At the r²SCAN+D4 level, La$_{2}$GeI$_{2}$ in R$\bar{3}$m shows a holes' least distance to the next band, among the states near their edge of 0.00 eV, a hole mass in the lightest direction of 0.89 mₑ, a hole mass in the heaviest direction of 24.24 mₑ, a holes' distance to the next band at their edge of 0.00 eV and a mean electron mass within the layers of 0.34 mₑ. At the r²SCAN+D4 level, LiI$_{3}$ in C2 shows a holes' least distance to the next band, among the states near their edge of 0.21 eV, a hole mass in the lightest direction of 0.79 mₑ, a hole mass in the heaviest direction of 18.97 mₑ, a holes' distance to the next band at their edge of 0.40 eV and a limited density-of-states mass of the electrons of 0.82 mₑ. According to r²SCAN+U+rVV10, HgMnCl4 in R-3m has a holes' least distance to the next band, among the states near their edge of 0.00 eV, a hole mass in the lightest direction of 2.10 mₑ and a holes' distance to the next band at their edge of 0.00 eV. According to r²SCAN+U+rVV10, CsMnBr3 in P63/mmc has a holes' least distance to the next band, among the states near their edge of 0.00 eV, a hole mass in the lightest direction of 2.45 mₑ, a hole mass in the heaviest direction of 11.29 mₑ and a holes' distance to the next band at their edge of 0.07 eV. According to r²SCAN+D4, β-arsenic telluride in R$\bar{3}$m has a holes' least distance to the next band, among the states near their edge of 0.22 eV, a hole mass in the lightest direction of 0.25 mₑ, a hole mass in the heaviest direction of 0.31 mₑ, a holes' distance to the next band at their edge of 0.57 eV and a mean mass of the heavier carrier of 0.29 mₑ. Experiment gives As2Te3 (monoclinic, P21/c) a hole mass of 0.5 m_e (density-of-states). According to r²SCAN+D4, SiI2 in R-3m has a holes' least distance to the next band, among the states near their edge of 1.42 eV, a hole mass in the lightest direction of 0.97 mₑ, a hole mass in the heaviest direction of 1.32 mₑ, a holes' distance to the next band at their edge of 1.62 eV and a mean electron mass within the layers of 0.25 mₑ. At the r²SCAN+D4 level, ZnBr$_{2}$ (zinc bromide) in R$\bar{3}$m shows a holes' least distance to the next band, among the states near their edge of 0.00 eV, a hole mass in the lightest direction of 1.10 mₑ, a hole mass in the heaviest direction of 3.42 mₑ, a holes' distance to the next band at their edge of 0.53 eV and a mean electron mass within the layers of 0.46 mₑ. At the r²SCAN+D4 level, Ga3AsSe2 in P3m1 shows a holes' least distance to the next band, among the states near their edge of 0.26 eV, a hole mass in the lightest direction of 0.11 mₑ, a hole mass in the heaviest direction of 1.51 mₑ, a holes' distance to the next band at their edge of 0.36 eV, a distance from the electrons' edge to the other spin's of 0.00 eV and a distance from the holes' edge to the other spin's of 0.00 eV. At the r²SCAN+D4 level, BiCl$_{3}$ (bismuth chloride) in P$\bar{3}$1c shows a holes' least distance to the next band, among the states near their edge of 0.50 eV, a hole mass in the lightest direction of 0.60 mₑ, a hole mass in the heaviest direction of 0.66 mₑ, a holes' distance to the next band at their edge of 0.72 eV, a mean mass of the heavier carrier of 0.62 mₑ and a ratio of the heavier carrier's mean mass to the lighter one's of 1.06. According to r²SCAN+D4, GaTeCl in Pnnm has a holes' least distance to the next band, among the states near their edge of 0.00 eV, a hole mass in the lightest direction of 0.21 mₑ, a hole mass in the heaviest direction of 3.02 mₑ, a holes' distance to the next band at their edge of 0.15 eV, a ratio of the heaviest to the lightest hole mass within the layers of 4.5 and a hole mass in the lightest direction within the layers of 0.21 mₑ. At the r²SCAN+D4 level, W$_{2}$MoSe$_{6}$ in P$\bar{6}$2m shows a holes' least distance to the next band, among the states near their edge of 0.00 eV, a hole mass in the lightest direction of 0.94 mₑ, a hole mass in the heaviest direction of 1.39 mₑ, a holes' distance to the next band at their edge of 0.08 eV and a mean mass of the heavier carrier of 1.20 mₑ. At the r²SCAN+D4 level, Hg$_{2}$AsCl in P2/m shows a holes' least distance to the next band, among the states near their edge of 0.37 eV, a hole mass in the lightest direction of 0.12 mₑ, a hole mass in the heaviest direction of 4.69 mₑ, a holes' distance to the next band at their edge of 0.49 eV and a mean mass of the heavier carrier of 0.32 mₑ. At the r²SCAN+D4 level, RhOCl in Pmmn shows a holes' least distance to the next band, among the states near their edge of 0.55 eV, a hole mass in the lightest direction of 0.15 mₑ, a hole mass in the heaviest direction of 2.40 mₑ, a holes' distance to the next band at their edge of 0.78 eV, a ratio of the heaviest to the lightest electron mass within the layers of 5.0 and an electron mass in the lightest direction within the layers of 0.34 mₑ. According to r²SCAN+D4, LuHgSI in Pmmn has a holes' least distance to the next band, among the states near their edge of 1.28 eV, a hole mass in the lightest direction of 0.49 mₑ, a hole mass in the heaviest direction of 21.14 mₑ, a holes' distance to the next band at their edge of 1.62 eV, a ratio of the heaviest to the lightest electron mass within the layers of 3.5 and an electron mass in the lightest direction within the layers of 0.33 mₑ. According to r²SCAN+D4, GaSeCl in Pnnm has a holes' least distance to the next band, among the states near their edge of 0.00 eV, a hole mass in the lightest direction of 1.70 mₑ, a hole mass in the heaviest direction of 3.46 mₑ, a holes' distance to the next band at their edge of 0.00 eV and a mean hole mass within the layers of 3.19 mₑ. At the r²SCAN+D4 level, BiSI (bismuth sulfoiodide) in Pmmn shows a holes' least distance to the next band, among the states near their edge of 0.00 eV, a hole mass in the lightest direction of 0.22 mₑ, a hole mass in the heaviest direction of 3.89 mₑ, a holes' distance to the next band at their edge of 0.35 eV and a mean electron mass within the layers of 0.16 mₑ. At the r²SCAN+U+rVV10 level, MnPtBr$_{6}$ in R$\bar{3}$ shows a holes' least distance to the next band, among the states near their edge of 0.00 eV, a hole mass in the lightest direction of 1.89 mₑ, a hole mass in the heaviest direction of 3.26 mₑ and a holes' distance to the next band at their edge of 0.06 eV. According to r²SCAN+D4, BiI2Br in C2/m has a holes' least distance to the next band, among the states near their edge of 0.02 eV, a hole mass in the lightest direction of 0.86 mₑ, a hole mass in the heaviest direction of 3.74 mₑ, a holes' distance to the next band at their edge of 0.29 eV and a mean electron mass within the layers of 0.28 mₑ. At the r²SCAN+D4 level, ScTeBr in Pmmn shows a holes' least distance to the next band, among the states near their edge of 0.66 eV, a hole mass in the lightest direction of 0.20 mₑ, a hole mass in the heaviest direction of 48.62 mₑ, a holes' distance to the next band at their edge of 0.82 eV, a ratio of the heaviest to the lightest hole mass within the layers of 2.3 and a hole mass in the lightest direction within the layers of 0.20 mₑ. According to r²SCAN+D4, Cu$_{2}$Ga$_{3}$Se$_{4}$Br$_{3}$ in Pm has a holes' least distance to the next band, among the states near their edge of 0.25 eV, a hole mass in the lightest direction of 0.30 mₑ, a holes' distance to the next band at their edge of 0.32 eV, a ratio of the heaviest to the lightest hole mass within the layers of 5.8 and a hole mass in the lightest direction within the layers of 0.30 mₑ. According to r²SCAN+D4, HfSeS$_{2}$ in Pm has a holes' least distance to the next band, among the states near their edge of 0.33 eV, a hole mass in the lightest direction of 0.60 mₑ, a holes' distance to the next band at their edge of 0.33 eV and a mean electron mass within the layers of 0.19 mₑ. According to r²SCAN+D4, NbSe$_{2}$Cl$_{2}$ in C2/m has a holes' least distance to the next band, among the states near their edge of 0.87 eV, a hole mass in the lightest direction of 0.84 mₑ, a hole mass in the heaviest direction of 6.93 mₑ, a holes' distance to the next band at their edge of 1.10 eV and a mean electron mass within the layers of 0.82 mₑ. At the r²SCAN+U+rVV10 level, MnBr$_{2}$ (manganese(II) bromide) in Pnnm shows a holes' least distance to the next band, among the states near their edge of 0.23 eV, a hole mass in the lightest direction of 0.48 mₑ, a hole mass in the heaviest direction of 5.38 mₑ and a holes' distance to the next band at their edge of 0.40 eV. According to r²SCAN+D4, WMo$_{2}$Se$_{6}$ in P$\bar{6}$m2 has a holes' least distance to the next band, among the states near their edge of 0.11 eV, a hole mass in the lightest direction of 0.72 mₑ, a hole mass in the heaviest direction of 3.67 mₑ, a holes' distance to the next band at their edge of 0.38 eV and a mean hole mass within the layers of 0.72 mₑ. At the r²SCAN+D4 level, rhombohedral BiI3 in R-3 shows a holes' least distance to the next band, among the states near their edge of 0.01 eV, a hole mass in the lightest direction of 2.13 mₑ, a hole mass in the heaviest direction of 2.78 mₑ, a holes' distance to the next band at their edge of 0.20 eV and a limited density-of-states mass of the electrons of 1.55 mₑ. According to r²SCAN+U, wolframite-type iron vanadate in P2/c has a holes' least distance to the next band, among the states near their edge of 0.16 eV, a hole mass in the lightest direction of 1.14 mₑ, a hole mass in the heaviest direction of 3.37 mₑ, a holes' distance to the next band at their edge of 0.41 eV, a distance from the electrons' edge to the other spin's of 0.00 eV and a distance from the holes' edge to the other spin's of 0.00 eV. At the r²SCAN+D4 level, sphalerite-type cadmium selenide shows a holes' least distance to the next band, among the states near their edge of 0.00 eV, a hole mass in the lightest direction of 0.76 mₑ, a hole mass in the heaviest direction of 0.76 mₑ and a holes' distance to the next band at their edge of 0.00 eV. In the lab, CdSe (P63mc) shows a hole mass of 0.6 m_e (density-of-states). According to r²SCAN+D4, CuTeSeCl in P2$_{1}$/c has a holes' least distance to the next band, among the states near their edge of 0.00 eV, a hole mass in the lightest direction of 1.71 mₑ, a hole mass in the heaviest direction of 6.51 mₑ, a holes' distance to the next band at their edge of 0.09 eV and a mean hole mass within the layers of 1.80 mₑ. At the r²SCAN+D4 level, 2H-MoSeS in P63mc shows a holes' least distance to the next band, among the states near their edge of 0.32 eV, a hole mass in the lightest direction of 0.77 mₑ, a hole mass in the heaviest direction of 1.07 mₑ, a holes' distance to the next band at their edge of 0.78 eV and a mean electron mass within the layers of 0.68 mₑ. At the r²SCAN+D4 level, ThNI in P4/nmm shows a holes' least distance to the next band, among the states near their edge of 0.00 eV, a hole mass in the lightest direction of 0.89 mₑ, a hole mass in the heaviest direction of 9.18 mₑ, a holes' distance to the next band at their edge of 0.73 eV and a mean electron mass within the layers of 0.58 mₑ. At the r²SCAN+D4 level, SbAsOSe2 in P21/c shows a holes' least distance to the next band, among the states near their edge of 0.00 eV, a hole mass in the lightest direction of 0.67 mₑ, a hole mass in the heaviest direction of 2.60 mₑ, a holes' distance to the next band at their edge of 0.04 eV, a mean hole mass within the layers of 0.70 mₑ and a distance from the electrons' edge to the other spin's of 0.00 eV. According to r²SCAN+D4, HfSe$_{2}$S in P2$_{1}$/m has a holes' least distance to the next band, among the states near their edge of 0.00 eV, a hole mass in the lightest direction of 0.43 mₑ, a hole mass in the heaviest direction of 16.05 mₑ, a holes' distance to the next band at their edge of 0.17 eV and a mean electron mass within the layers of 0.22 mₑ.